According to PBEsol+DMFT, a neutral vacant Ga site (site 1 of 2) in tetragonal MnRh4NiGa2 in P4/mmm (32 atoms per supercell) has a largest lasting moment of a d shell in the paramagnet of 3.813 μB and a largest instantaneous moment of a d shell of 3.947 μB.
According to PBEsol+DMFT, the (111) surface plane of cubic RhO2 in Pa-3 (8.3 Å thick) has a largest lasting moment of a d shell in the paramagnet of 0.419 μB, a largest instantaneous moment of a d shell of 1.596 μB and a mass enhancement of the quasiparticles of 1.211.
At the PBEsol+DMFT level, Pb incorporated on the Sb sublattice in tetragonal Ti3Sb in I4/mmm (substitution level 1/9) shows a largest lasting moment of a d shell in the paramagnet of 0.587 μB and a largest instantaneous moment of a d shell of 1.740 μB.
According to PBEsol+DMFT, hexagonal Ta2Fe3Ga in P63/mmc has a largest lasting moment of a d shell in the paramagnet of 1.055 μB and a largest instantaneous moment of a d shell of 2.023 μB.
According to PBEsol+DMFT, Mg11MnB4N12 in I4/mmm (middle pair) has a largest lasting moment of a d shell in the paramagnet of 4.695 μB and a largest instantaneous moment of a d shell of 4.728 μB.
According to PBEsol+DMFT, Pd substituting for Al in wurtzite AlN in P63mc (1 in 36) has a largest lasting moment of a d shell in the paramagnet of 1.438 μB and a largest instantaneous moment of a d shell of 1.645 μB.
At the PBEsol+DMFT level, Hf substituting for Zr in ZrTaCo4 in F-43m (1 in 4) shows a largest lasting moment of a d shell in the paramagnet of 0.289 μB and a largest instantaneous moment of a d shell of 1.499 μB.
According to PBEsol+DMFT, the (11-20) surface of Mn2ZnC in R-3m (4.2 Å film) has a largest lasting moment of a d shell in the paramagnet of 2.727 μB and a largest instantaneous moment of a d shell of 3.077 μB.
According to PBEsol+DMFT, orthorhombic BaSrNi2Zn2Ge4 in C222 has a largest lasting moment of a d shell in the paramagnet of 0.084 μB, a largest instantaneous moment of a d shell of 0.969 μB and a mass enhancement of the quasiparticles of 1.207.
According to PBEsol+DMFT, a neutral Xe interstitial in NiAu2Sb6 in P-31m (27-atom cell) has a largest lasting moment of a d shell in the paramagnet of 0.070 μB and a largest instantaneous moment of a d shell of 0.954 μB.
At the PBEsol+DMFT level, Os substituting for Fe in MgHfFe4 in F-43m (1 in 16) shows a largest lasting moment of a d shell in the paramagnet of 1.038 μB and a largest instantaneous moment of a d shell of 2.010 μB.
According to PBEsol+DMFT, MnGaGe in P4/nmm has a largest lasting moment of a d shell in the paramagnet of 1.825 μB and a largest instantaneous moment of a d shell of 2.521 μB.
At the PBEsol+DMFT level, Sr2Mn2OSe2F2 in I4/mmm shows a largest lasting moment of a d shell in the paramagnet of 4.788 μB and a largest instantaneous moment of a d shell of 4.811 μB.
According to PBEsol+DMFT, a neutral vacant S site (4-fold site) in cubic V4PS8 in F-43m (26 atoms per supercell) has a largest lasting moment of a d shell in the paramagnet of 0.677 μB and a largest instantaneous moment of a d shell of 1.908 μB.
At the PBEsol+DMFT level, monoclinic CrRh3Pt2 in Cm shows a largest lasting moment of a d shell in the paramagnet of 0.898 μB, a largest instantaneous moment of a d shell of 2.311 μB and a mass enhancement of the quasiparticles of 1.334.
At the PBEsol+DMFT level, monoclinic Ru4Bi7Pb in Cm shows a largest lasting moment of a d shell in the paramagnet of 0.106 μB, a largest instantaneous moment of a d shell of 1.447 μB and a mass enhancement of the quasiparticles of 1.099.
According to PBEsol+DMFT, Pd substituting for Mn in L12 MnPt3 in Pm-3m (1 in 8) has a largest lasting moment of a d shell in the paramagnet of 3.968 μB and a largest instantaneous moment of a d shell of 4.070 μB.
According to PBEsol+DMFT, orthorhombic VOF2 in Pnn2 has a largest lasting moment of a d shell in the paramagnet of 1.052 μB and a largest instantaneous moment of a d shell of 1.556 μB.
According to PBEsol+DMFT, Bi incorporated on the Co sublattice in tetragonal CoSn2 in I4/mcm (substitution level 1/8) has a largest lasting moment of a d shell in the paramagnet of 0.290 μB and a largest instantaneous moment of a d shell of 1.438 μB.
According to PBEsol+DMFT, cubic TiV2Mo in F-43m has a largest lasting moment of a d shell in the paramagnet of 0.860 μB, a largest instantaneous moment of a d shell of 2.095 μB and a mass enhancement of the quasiparticles of 1.446.
According to PBEsol+DMFT, tetragonal MnPd5Bi in P4/mmm has a largest lasting moment of a d shell in the paramagnet of 4.134 μB and a largest instantaneous moment of a d shell of 4.207 μB.
According to PBEsol+DMFT, a neutral Cu vacancy in YCu3O4 in Pm-3n (32-atom cell) has a largest lasting moment of a d shell in the paramagnet of 0.376 μB and a largest instantaneous moment of a d shell of 0.943 μB.
At the PBEsol+DMFT level, tetragonal Fe13Co2Ir in P4/mmm shows a largest lasting moment of a d shell in the paramagnet of 2.184 μB and a largest instantaneous moment of a d shell of 2.553 μB.
At the PBEsol+DMFT level, the (10-10) surface plane of trigonal Fe5Si in P-3m1 (6.8 Å thick) shows a largest lasting moment of a d shell in the paramagnet of 2.388 μB and a largest instantaneous moment of a d shell of 2.656 μB.
At the PBEsol+DMFT level, tetragonal Ti3Ru2Rh in P4/mmm shows a largest lasting moment of a d shell in the paramagnet of 0.088 μB, a largest instantaneous moment of a d shell of 1.567 μB and a mass enhancement of the quasiparticles of 1.163.
At the PBEsol+DMFT level, the (11-20) surface plane of rhombohedral PtNi3 in R-3m (3.9 Å thick) shows a largest lasting moment of a d shell in the paramagnet of 0.704 μB, a largest instantaneous moment of a d shell of 1.046 μB and a mass enhancement of the quasiparticles of 3.390.
According to PBEsol+DMFT, tetragonal NbVGe2Sb2 in P4mm has a largest lasting moment of a d shell in the paramagnet of 0.213 μB and a largest instantaneous moment of a d shell of 1.872 μB.
At the PBEsol+DMFT level, Si substituting for Ga in Hf2TiGa2 in P4/mbm (1 in 12) shows a largest lasting moment of a d shell in the paramagnet of 0.611 μB and a largest instantaneous moment of a d shell of 1.693 μB.
According to PBEsol+DMFT, Mo incorporated on the Ga sublattice in tetragonal AgGaS2 (substitution level 1/10) has a largest lasting moment of a d shell in the paramagnet of 0.864 μB and a largest instantaneous moment of a d shell of 1.638 μB.
According to PBEsol+DMFT, Na incorporated on the Co sublattice in L12-ordered CoPt3 (substitution level 1/8) has a largest lasting moment of a d shell in the paramagnet of 1.730 μB and a largest instantaneous moment of a d shell of 1.946 μB.
At the PBEsol+DMFT level, trigonal Cs2PtNiH6 in P-3m1 shows a largest lasting moment of a d shell in the paramagnet of 0.037 μB and a largest instantaneous moment of a d shell of 0.906 μB.
According to PBEsol+DMFT, the (11-20) surface plane of trigonal Ti2NbAl3 in P-3m1 (4.5 Å thick) has a largest lasting moment of a d shell in the paramagnet of 0.404 μB, a largest instantaneous moment of a d shell of 1.763 μB and a mass enhancement of the quasiparticles of 1.286.